Calculated properties

- bimolecular gas-phase exchange TaCl5 + SiH2Cl2 → TaHCl4 + SiHCl3: transition-state theory with Eckart tunneling on ωB97M-V//ωB97X-D3(BJ) (remark: not checked against measurements) log₁₀ of the second-order rate constant (cm³ molecule⁻¹ s⁻¹) in the infinite-pressure limit at 100 °C -24.9, log₁₀ of the second-order rate constant (cm³ molecule⁻¹ s⁻¹) in the infinite-pressure limit at 200 °C -22.8, log₁₀ of the second-order rate constant (cm³ molecule⁻¹ s⁻¹) in the infinite-pressure limit at 300 °C -21.4, log₁₀ of the second-order rate constant (cm³ molecule⁻¹ s⁻¹) in the infinite-pressure limit at 400 °C -20.4
- an isolated pair of neutral C and Mn atoms, lowest electronic state found, classical scattering by the repulsive part of the potential, by centre-of-mass energy: scalar-relativistic r2SCAN (remark: not checked against measurements) momentum-transfer cross section at 100 eV 1.81 Å², momentum-transfer cross section at 300 eV 1.06 Å², momentum-transfer cross section at 1000 eV 0.486 Å², momentum-transfer cross section at 3000 eV 0.197 Å²
- α-cristobalite SiO2(101) with 4.9 single silanols per nm², surface O atom (bonded to Si, and to Hf of the adsorbate; 0.2 Å above the adsorbate-free surface's top heavy atom) beside the adsorbed product of the step O-H* + Hf(MeCp)2Me(OMe) → O-Hf(MeCp)2Me* + MeOH, coverage 0.61 per nm²: HSE06 ΔSCF on r2SCAN+rVV10 geometries (remark: its lab check passed, but had no case like this; the product may have lower forms) binding energy Eb of the oxygen 1s level with respect to the vacuum level of the surface without adsorbates (calibrated to one measured line) 536.38 eV, XPS chemical shift of O 1s from the substrate component -1.57 eV
- clean (111) surface of iridium, surface Ir atom (bonded to 9 Ir, and to O of the adsorbate; level with the adsorbate-free surface's top heavy atom; one of 4 alike) beside reacted RuO4 (split into O3Ru (on Ir) and O (on Ir)), adsorbate coverage of 0.98 per nm²: r2SCAN on r2SCAN+rVV10 geometries (remark: other products may be lower) net Bader charge of the iridium atom in the ground state 0.20 e, final-state Bader charge of Ir, including the core-hole charge 0.04 e, initial-state Ir 4f7/2 CLS range over like atoms (max − min) 0.25 eV
- amorphous In-Ga-Zn oxide (In:Ga:Zn = 2:3:1), O atom (bonded to 1 In, 1 Ga and 1 Zn; 2.74 Å from the defect) at an O vacancy holding one H (charge +1; as H on metal; the missing O was bonded to 1 In, 2 Ga and 1 Zn; nearest metals Ga at 2.0 Å, Ga at 2.2 Å, Zn at 2.2 Å, In at 2.6 Å and Ga at 2.9 Å): r²SCAN (remark: such values missed their lab check; a learned potential made the glass; includes a lasting rearrangement of the glass) ¹⁷O quadrupolar coupling constant C_Q 5.84 MHz, EFG tensor asymmetry 0.46
- fluorinated wurtzite ZnO(10-10), with 11.9 F per nm², reaction Zn* + F* + Hhfac(g) → Zn(hfac)* + HF(g) at a top Zn atom (originally bonded to 4 F and 1 O), 1.34 nm² cell: r2SCAN+rVV10 (remark: not checked against measurements; the surface is metastable, as it has a lower form) ligand uptake energy (negative = exothermic) -0.38 eV
- hcp Ru (space group P63/mmc), Cu on Ru's site: PBEsol (remark: this method missed its lab check) relaxation volume ΔV_rel -1.2 Å3, rate of change of formation energy with (001) in-plane biaxial tensile strain 49 meV/%, formation energy change per unit tensile strain under [100] uniaxial stress 18 meV/%
- aqueous cleavage of the Si-O bond of Si(SiH3)3-OH (a cluster model of silicon) by HF2⁻, associative pathway, 3 additional explicit waters, etchant concentration 1 mol/L: PBE0-D3(BJ)/SMD//B3LYP-D4 (remark: this method missed its lab check; in ωB97M-V/SMD it lies below a neighboring minimum, so is no barrier from that side) free energy of the second transition state (Si–O bond breaking and hydrogen transfer) with respect to the isolated reactants at 25 °C 43.8 kJ/mol
- MoI3* dissociation to MoI2* + I* at the (110) surface of molybdenum: harmonic transition-state theory on optB88-vdW//rev-vdW-DF2 (remark: the same calculation in rev-vdW-DF2 missed its lab check on barriers; a bond is so stretched that an adsorbate may be little more than its pieces; the barrier may be too low, as DFT didn't follow the whole path) log10 of the rate constant of the forward reaction in s⁻¹ at 200 °C 11.3, log10 of the rate constant of the forward reaction in s⁻¹ at 300 °C 11.5, log10 of the rate constant of the forward reaction in s⁻¹ at 400 °C 11.7, log10 of the reverse reaction rate per site in s⁻¹ at unit coverages and 300 °C 8.2
- unsupported (101) nanosheet comprising 3 cationic layers of t-ZrO2 (P42/nmc), indexed in a 3.6 × 3.6 × 5.2 Å basis, double-sided H2O adsorption, 4 per side per 45 Å² cell: HSE06 on r2SCAN+rVV10 geometries (remark: not checked against measurements; sensitive to the arrangement of H; the k-mesh can miss a band edge) ionisation potential averaged over the two faces 6.67 eV, electron affinity averaged over both surfaces 1.00 eV, calculated E_gap (counting any surface states) 5.67 eV
- a-InGaZnO4 obtained at a quenching rate of 270 K ps⁻¹, hydroxyl's O at an O vacancy holding two H (charge +2): HSE06 ΔSCF on r2SCAN geometries (remark: a learned potential made the glass; without the cell's charged background, about 0.2 eV higher per unit of positive charge; some sites include a lasting rearrangement of the glass) O 1s core-level shift (CLS) averaged over 8 sites and referenced to the mean O binding energy in the defect-free film 1.55 eV, O 1s core-level binding energy shift relative to the O average in the defect-free film (minimum over 8 sites) 0.80 eV, O 1s core-level binding energy shift relative to the O average in the defect-free film (maximum over 8 sites) 2.07 eV
- Al3Sc(111)/SiO2(0001) coincidence interface (α-quartz, O-terminated), Mn on Sc site, areal solute density 1/0.87 nm⁻², commensurate 3:4 surface cells, θ = 30°, ε(SiO2) = 1.7%, 1.7%: PBEsol (remark: not checked against measurements; an idealized interface, with no sites tried inside the SiO2; the partner has distorted; a lower structure may exist) energy of the solute at its most stable segregation site minus that on a substitutional site in bulk Al3Sc -0.45 eV
- amorphous InGaZnO_x (In/Ga/Zn molar ratio 4/1/1), In atom (neighbours O at 2.09, 2.14, 2.23, 2.28 and 2.29 Å; H at 2.02 Å; nearest metal Zn at 3.14 Å; 2.02 Å from the defect) at an O vacancy holding one H (charge +1; as H on metal; the missing O was bonded to 3 In and 1 Ga; nearest metals In at 2.2 Å, In at 2.2 Å, In at 2.3 Å, Ga at 2.4 Å and In at 3.1 Å): r²SCAN (remark: such values missed their lab check, which had only other elements; a learned potential made the glass) quadrupole coupling constant C_Q of ¹¹⁵In 211 MHz, EFG tensor asymmetry 0.29
- antiparallel 2L SnS2 at the AbC AcB → AbC BaC sliding midpoint, stacking listed bottom to top, anions in uppercase: HSE06-D3(BJ) on r2SCAN+rVV10 geometries (remark: not checked against measurements; sensitive to the layer spacing, which this method didn't relax) total energy minus that of the AbC AcB-stacked structure 24.77 meV per unit cell
- Ni(cyclo[C(CHCH3)CHCHCHCH])(EtCp) adsorbed on Ni/Si-terminated NiSi(111): rev-vdW-DF2 (remark: some starts fell apart, so it may be short-lived) d(Ni_ads–Si_surf), shortest 2.22 Å, d(C_ads–Si_surf), shortest 1.93 Å, d(C_ads–Ni_surf), shortest 2.14 Å, r_max(C–C), adsorbate-internal bonds 1.55 Å, d_max(Ni-C) within the adsorbate 2.18 Å
- N-adsorbed Cu(111) (θ = 18.2 N/nm², initially adsorbate-free surface), reaction NH3(g) → N(surface) + 3/2 H2(g), A = 0.66 nm² per surface cell: RPBE//r2SCAN+rVV10 (remark: r2SCAN+rVV10 missed its lab check; a rebuilt layer, which a real surface needn't reach) avg. reaction energy, zero to current coverage 2.41 eV
- reaction AlCpI* → AlI* + (Cp)* on Al/Ir-terminated IrAl(110): harmonic transition-state theory on r2SCAN+rVV10//rev-vdW-DF2 (remark: the same calculation in rev-vdW-DF2 missed its lab check on barriers; DFT didn't follow the whole path) log10 of the rate constant of the forward reaction in s⁻¹ at 200 °C 3.3, log10 of the rate constant of the forward reaction in s⁻¹ at 300 °C 5.3, log10 of the rate constant of the forward reaction in s⁻¹ at 400 °C 6.7, log10 of the reverse reaction rate per site in s⁻¹ at unit coverages and 300 °C 7.5
- zinc-blende SiGe (space group F-43m), P_i, chemically ordered alloy, most stable configuration on the diffusion path: r²SCAN (remark: a rival form or path lies close; not checked against measurements) relaxation volume in charge state -1 with the Fermi level at the valence band maximum 19.3 Å3, relaxation volume in charge state -1 with the Fermi level at the conduction band minimum 22.1 Å3
- α-Al2O3 (space group R-3c), V_O, charge -1, spin 1/2, about C1 symmetry, nucleus: Al with 5 O at 1.89 to 2.04 Å, with the most spin: DD-PBE0 on HSE06 geometries (remark: this charge is never the stable one) aluminum-27 nuclear quadrupole coupling eQV_zz/h -9.39 MHz, spin density integrated over the atom's Voronoi cell 0.236 electrons
- non-crystalline HfO2 carrying 6.7 OH per nm² of surface, C atom (bonded to H and 2 C) of intact adsorbed acetylacetone (enol), adsorbate coverage of 0.84 per nm²: HSE06 ΔSCF on r2SCAN+rVV10 geometries (remark: its lab check passed, but had no case like this; one small patch, and a learned potential made the glass) binding energy Eb of the carbon 1s level with respect to the vacuum level of the surface without adsorbates (calibrated to one measured line) 289.72 eV
- Ba2Nb5O9 (space group P4/mmm), r2SCAN structure: r²SCAN ρ₀λ product along a (constant mean free path approximation) 21.5 ×10⁻¹⁶ Ω m², (ρ₀λ)_c, constant mean free path 164 ×10⁻¹⁶ Ω m², resistivity times electron mean free path (same λ for all states, from the directional mean of the conductivity) 30.3 ×10⁻¹⁶ Ω m²
- gas-phase reaction GaI3 + H2O → GaI2(OH) + HI: transition-state theory on CCSD(T)//PBE0-D3(BJ) (remark: not checked against measurements; the saddle lies below the separated products; the barrier from the reactants' complex may be much higher) log10 of the effective first-order rate constant in s⁻¹ for 100 Pa of coreactant at 200 °C -3.2, log10 of the effective first-order rate constant in s⁻¹ for 100 Pa of coreactant at 300 °C -2.0, log10 of the effective first-order rate constant in s⁻¹ for 100 Pa of coreactant at 400 °C -1.2
- gas-phase dissociative ionization e⁻ + SnMe2F2 → SnMe2F + F⁺ + 2 e⁻: ωB97M-V//ωB97X-D3(BJ) (remark: not checked against measurements) 0 K thermochemical limit for the reaction 22.62 eV
- bare tungsten(110), reaction [C2H5S]* + Mo(CO)6 → [C2H5S]Mo(CO)5* + CO at a full inhibitor layer of ethanethiol (bound by EtSH → C2H5S* + ½ H2; 6.1 per nm²), lateral cell area 1.48 nm², under 10 Pa of gas: transition-state theory on optB88-vdW//r2SCAN+rVV10 (remark: not checked against measurements; from a constrained structure, not a true saddle; with estimated vibrations) log10 of the rate constant from the adsorbed state in s⁻¹ at 250 °C -33.7